DFT results

AcPbBi2 (space group No. 123) | PBEsol | logarithmic average phonon frequency ω_log 5.4 meV | clean-limit London penetration depth 43 nm | clean-limit coherence length 204 nm | superconducting gap variation over the Fermi surface 35 % | λ_ep⟨(ħω)²⟩ 41 meV²
LaCuAl3 (space group No. 107) | PBEsol | logarithmic average phonon frequency ω_log 18.3 meV | λ_ep⟨(ħω)²⟩ 116 meV²
Sr2ZnSi3 (space group No. 44) | PBEsol | logarithmic average phonon frequency ω_log 16.9 meV | clean-limit London penetration depth 67 nm | clean-limit coherence length 608 nm | superconducting gap variation over the Fermi surface 76 % | λ_ep⟨(ħω)²⟩ 228 meV²
BaGa2Ge2 (space group No. 139) | PBEsol | logarithmic average phonon frequency ω_log 6.6 meV | clean-limit London penetration depth 52 nm | clean-limit coherence length 101 nm | superconducting gap variation over the Fermi surface 37 % | λ_ep⟨(ħω)²⟩ 131 meV²
Zr2TiMoGe2 (space group No. 71) | PBEsol | logarithmic average phonon frequency ω_log 20.4 meV | λ_ep⟨(ħω)²⟩ 170 meV² | μ₀H_c(0 K) 0 mT
TiP (space group No. 194) | PBEsol | logarithmic average phonon frequency ω_log 26.4 meV | clean-limit London penetration depth 59 nm | clean-limit coherence length 2286 nm | λ_ep⟨(ħω)²⟩ 329 meV² | μ₀H_c(0 K) 2 mT
NaPb3 (space group Pm-3m) | PBEsol | logarithmic average phonon frequency ω_log 6.0 meV | clean-limit London penetration depth 39 nm | clean-limit coherence length 144 nm | superconducting gap variation over the Fermi surface 31 % | λ_ep⟨(ħω)²⟩ 47 meV²
ScNiGa5 (space group No. 123) | PBEsol | logarithmic average phonon frequency ω_log 16.3 meV | clean-limit London penetration depth 40 nm | clean-limit coherence length 3112 nm | λ_ep⟨(ħω)²⟩ 150 meV²
Ac2MgTl (space group No. 225) | PBEsol | logarithmic average phonon frequency ω_log 6.0 meV | clean-limit London penetration depth 82 nm | clean-limit coherence length 710 nm | λ_ep⟨(ħω)²⟩ 45 meV²
Zr4N3H (space group Pm-3m) | PBEsol | logarithmic average phonon frequency ω_log 30.1 meV | clean-limit London penetration depth 56 nm | clean-limit coherence length 48 nm | superconducting gap variation over the Fermi surface 31 % | λ_ep⟨(ħω)²⟩ 1220 meV²
half-Heusler MgNiBi | PBEsol | logarithmic average phonon frequency ω_log 13.7 meV | λ_ep⟨(ħω)²⟩ 81 meV²
La4Yb (space group R-3m) | PBEsol | logarithmic average phonon frequency ω_log 6.4 meV | clean-limit London penetration depth 97 nm | clean-limit coherence length 10 nm | superconducting gap variation over the Fermi surface 27 % | λ_ep⟨(ħω)²⟩ 89 meV²
YIrBi (space group No. 216) | PBEsol | logarithmic average phonon frequency ω_log 10.9 meV | clean-limit London penetration depth 59 nm | clean-limit coherence length 385 nm | λ_ep⟨(ħω)²⟩ 79 meV²
Ti6PdSb (space group No. 200) | PBEsol | logarithmic average phonon frequency ω_log 20.6 meV | clean-limit London penetration depth 106 nm | clean-limit coherence length 91 nm | superconducting gap variation over the Fermi surface 46 % | λ_ep⟨(ħω)²⟩ 271 meV²
YO (space group No. 225) | PBEsol | logarithmic average phonon frequency ω_log 18.7 meV | clean-limit London penetration depth 35 nm | clean-limit coherence length 42 nm | superconducting gap variation over the Fermi surface 58 % | λ_ep⟨(ħω)²⟩ 696 meV²
La2Cu2Cd (space group No. 127) | PBEsol | logarithmic average phonon frequency ω_log 8.7 meV | clean-limit London penetration depth 70 nm | clean-limit coherence length 125 nm | superconducting gap variation over the Fermi surface 25 % | λ_ep⟨(ħω)²⟩ 73 meV²
HfTiN2 (space group No. 166) | PBEsol | logarithmic average phonon frequency ω_log 29.9 meV | clean-limit London penetration depth 35 nm | clean-limit coherence length 77 nm | superconducting gap variation over the Fermi surface 49 % | λ_ep⟨(ħω)²⟩ 1085 meV²
pyrite-type CuSe2 | PBEsol | logarithmic average phonon frequency ω_log 12.3 meV | clean-limit London penetration depth 69 nm | clean-limit coherence length 104 nm | superconducting gap variation over the Fermi surface 35 % | λ_ep⟨(ħω)²⟩ 148 meV²
Li2Cu3Be (space group No. 166) | PBEsol | logarithmic average phonon frequency ω_log 20.9 meV | λ_ep⟨(ħω)²⟩ 265 meV²
BaRu2Sb2 (space group No. 139) | PBEsol | logarithmic average phonon frequency ω_log 11.3 meV | λ_ep⟨(ħω)²⟩ 39 meV²
WP (space group No. 109) | PBEsol | logarithmic average phonon frequency ω_log 19.1 meV | clean-limit London penetration depth 49 nm | clean-limit coherence length 116 nm | superconducting gap variation over the Fermi surface 90 % | λ_ep⟨(ħω)²⟩ 425 meV²
AgCdAl8 (space group R3m) | r2SCAN | logarithmic average phonon frequency ω_log 22.5 meV | λ_L (clean limit, r2SCAN) 28 nm | ξ_clean (r²SCAN) 7878 nm | λ⟨ω²⟩ (r2SCAN) 279 meV²
Li3Be2GeSi (space group No. 160) | PBEsol | logarithmic average phonon frequency ω_log 22.4 meV | clean-limit London penetration depth 56 nm | clean-limit coherence length 183 nm | superconducting gap variation over the Fermi surface 37 % | λ_ep⟨(ħω)²⟩ 553 meV²
Ti2Re (space group No. 164) | PBEsol | logarithmic average phonon frequency ω_log 20.7 meV | clean-limit London penetration depth 51 nm | clean-limit coherence length 791 nm | λ_ep⟨(ħω)²⟩ 244 meV²